DFT results

LAK on r2SCAN geometries run on amorphous In-Ga-Zn oxide (In:Ga:Zn = 5:1:3), In atom (bonded to 6 O at 2.08 to 2.37 Å), defect-free, quenched sample 6 (remark: such values missed their lab check, which had only other elements; a learned potential made the glass) finished: indium-115 quadrupolar coupling C_Q = 218 MHz
LAK on r2SCAN geometries run on amorphous In-Ga-O with In:Ga = 1:2, In atom (bonded to 4 O at 2.04 to 2.16 Å), quenched sample no. 4, free of defects (remark: such values missed their lab check, which had only other elements; a learned potential made the glass) finished: indium-115 quadrupolar coupling C_Q = -207 MHz
r²SCAN run on amorphous In-Zn-O with In:Zn = 5:1, In atom (bonded to 6 O; to 5 O without the defect; 2.87 Å from the defect) at interstitial H (charge -1; as a hydroxyl; nearest metals Zn at 2.5 Å, Zn at 2.7 Å, In at 2.8 Å, In at 2.8 Å and In at 2.9 Å) (remark: such values missed their lab check, which had only other elements; a learned potential made the glass; it may ionize in a larger cell; metals trap two of the electrons, and in HSE06 such forms are almost never as stable as charge +1) finished: indium-115 quadrupolar coupling C_Q = 307 MHz, EFG asymmetry parameter η = 0.72
LAK on r2SCAN geometries run on amorphous In-Zn-O with In:Zn = 1:3, In atom (neighbours O at 2.07, 2.08, 2.17, 2.23 and 2.24 Å; nearest metal Zn at 3.08 Å; 3.94 Å from the defect) at an O vacancy (charge +2; the missing O was bonded to 3 In and 1 Zn; nearest metals In at 2.0 Å, Zn at 2.3 Å, In at 2.4 Å, In at 2.7 Å and In at 3.5 Å) (remark: such values missed their lab check, which had only other elements; a learned potential made the glass; includes a lasting rearrangement of the glass; the sign means little, as η is near 1) finished: indium-115 quadrupolar coupling C_Q = 304 MHz, EFG asymmetry parameter η = 0.94
LAK on r2SCAN geometries run on amorphous mixed oxide of indium, gallium and zinc in the atomic proportions 3:2:1, In atom (bonded to 6 O; 3.07 Å from the defect) at an O vacancy holding one H (charge -1; as H on metal; the missing O was bonded to 2 In and 1 Ga; nearest metals Ga at 1.7 Å, In at 1.8 Å, In at 2.2 Å, Ga at 3.1 Å and Ga at 3.4 Å) (remark: such values missed their lab check, which had only other elements; a learned potential made the glass; it may ionize in a larger cell; metals trap two of the electrons, and in HSE06 such forms are almost never as stable as charge +1) finished: indium-115 quadrupolar coupling C_Q = -163 MHz
HSE06 on r2SCAN geometries run on amorphous mixed oxide of indium, gallium and zinc in the atomic proportions 2:1:3, In atom (bonded to 6 O; 3.78 Å from the defect) at an O vacancy holding one H (charge -1; as H on metal; the missing O was bonded to 2 In and 1 Ga; nearest metals Ga at 2.0 Å, In at 2.4 Å, In at 2.4 Å, Zn at 3.1 Å and Ga at 3.1 Å) (remark: such values missed their lab check, which had only other elements; a learned potential made the glass; it may ionize in a larger cell; metals trap two of the electrons, and in HSE06 such forms are almost never as stable as charge +1; includes a lasting rearrangement of the glass) finished: indium-115 quadrupolar coupling C_Q = 181 MHz
LAK on r2SCAN geometries run on amorphous In-Ga-Zn oxide (In:Ga:Zn = 3:1:1), In atom (bonded to 6 O at 2.15 to 2.41 Å), defect-free, quenched sample 7 (remark: such values missed their lab check, which had only other elements; a learned potential made the glass) finished: indium-115 quadrupolar coupling C_Q = 188 MHz
HSE06 on r2SCAN geometries run on amorphous In-Zn-O with In:Zn = 2:1, In atom (neighbours O at 2.11, 2.13, 2.21, 2.25, 2.28 and 2.28 Å; nearest metal In at 3.26 Å; 2.57 Å from the defect) at interstitial H (charge +1; as a hydroxyl; nearest metals Zn at 2.5 Å, In at 2.6 Å, In at 2.6 Å, Zn at 2.7 Å and In at 2.8 Å) (remark: such values missed their lab check, which had only other elements; a learned potential made the glass) finished: indium-115 quadrupolar coupling C_Q = 130 MHz, EFG asymmetry parameter η = 0.34
HSE06 on r2SCAN geometries run on amorphous In2O3, In atom (bonded to 7 O; to 6 O without the defect; 3.93 Å from the defect) at an O vacancy (charge +2; the missing O was bonded to 3 In; nearest metals In at 2.3 Å, In at 2.3 Å, In at 2.6 Å, In at 3.0 Å and In at 3.5 Å) (remark: such values missed their lab check, which had only other elements; a learned potential made the glass; includes a lasting rearrangement of the glass) finished: indium-115 quadrupolar coupling C_Q = 169 MHz
r2SCAN with semicore states run on amorphous mixed oxide of indium, gallium and zinc in the atomic proportions 10:1:1, In atom (bonded to 6 O at 2.11 to 2.34 Å), quenched sample no. 7, free of defects (remark: such values missed their lab check, which had only other elements; a learned potential made the glass) finished: indium-115 quadrupolar coupling C_Q = 239 MHz
LAK on r2SCAN geometries run on amorphous In-Ga-O with In:Ga = 1:1, In atom (bonded to 5 O; 3.61 Å from the defect) at interstitial H (charge -1; as H on metal; nearest metals Ga at 1.7 Å, In at 1.8 Å, Ga at 2.7 Å, In at 3.1 Å and Ga at 3.3 Å) (remark: such values missed their lab check, which had only other elements; a learned potential made the glass; usually not the lowest form at this charge; includes a lasting rearrangement of the glass) finished: indium-115 quadrupolar coupling C_Q = -235 MHz
LAK on r2SCAN geometries run on amorphous In-Ga oxide (In:Ga = 2:1), In atom (bonded to 6 O; 2.76 Å from the defect) at interstitial H (charge +1; as a hydroxyl; nearest metals In at 2.5 Å, In at 2.5 Å, In at 2.8 Å, In at 3.0 Å and In at 3.1 Å) (remark: such values missed their lab check, which had only other elements; a learned potential made the glass; the sign means little, as η is near 1) finished: indium-115 quadrupolar coupling C_Q = 273 MHz